In4BiTe3 [No. 139]; r2SCAN; calculated density 7.21 g/cc; decomposition energy (negative if stable) 67 meV/atom; density of states at the Fermi level 0.35 per eV per atom
TlCaSr [No. 62], (2 0 1) surface plane; PBEsol; WF 2.8 eV
Sc3Tl2Te6 [No. 12]; r²SCAN+rVV10; net magnetic moment μ 0.0 μ_B/atom
D019 Fe3Ge [P63/mmc]; r2SCAN; width of the photon-energy range with indefinite permittivity 0.00 eV; C* value in CIELAB colour space 1; CIELAB L* 79; a* (redness/greenness) -1; b* 1; minimum plasma frequency over polarization directions 4.61 eV
SnBeCu2Te4 [No. 82]; strained cells' levels (r²SCAN, without spin-orbit coupling); electron DP constant 3.5 eV
rhombohedral lead metaniobate [No. 160]; r²SCANh; net magnetic moment μ 0.0 μ_B/atom
CsCuO [I4/mmm]; r²SCAN, of the electrons alone, at long wavelengths; birefringence 0.165; refractive index n 1.944
MgSc2Th [No. 123]; r2SCAN; compression modulus 50 GPa